DFT results

crystal; space group; method; result
La3CoAl; C2/m; r²SCAN; "ε2^inter(3 eV) 14; ε2^inter(5 eV) 5.7"
Y3Ru2Cu; P4/mmm; r²SCAN; "ε2^inter(0.5 eV) 71; ε2^inter(0.75 eV) 50; ε2^inter(1 eV) 29; ε2^inter(1.25 eV) 23; ε2^inter(1.5 eV) 18; ε2^inter(2 eV) 17"